Simulation summary

1. Pt₂Y₂Te₅ [P1̄]: r2SCAN+rVV10 volume 29.8 Å³ per atom
2. OsTi₅BaNaO₁₄ [R3m]: r2SCAN+U volume 11.3 Å³ per atom
3. AuSbO4 [P21/c]: DFT (r2SCAN) volume 11.5 Å³ per atom
4. NbMg₂N₃ [Fddd]: DFT (r2SCAN) volume 10.4 Å³ per atom
5. TiMnSi2 [Cmmm], no spin: DFT (r2SCAN) volume 12.9 Å³ per atom
6. Rh₂Mn₂S₅ [P3m1]: r2SCAN+U volume 18.1 Å³ per atom
7. Co₃YSi [P4/nmm]: DFT (r2SCAN) volume 14.5 Å³ per atom
8. AlMgGeN₃ [Pna2₁]: DFT (r2SCAN) volume 11.3 Å³ per atom
9. Fe₄HfGe₂ [P4₂/mnm]: DFT (r2SCAN) volume 13.9 Å³ per atom
10. MgAgLaSe₃ [Pnma]: DFT (r2SCAN) volume 23.6 Å³ per atom
11. AgCd₂P₂O₈ [I4cm]: DFT (r2SCAN) volume 16.9 Å³ per atom
12. GaBiBa₂O₅ [P2₁]: r2SCAN+U volume 16.9 Å³ per atom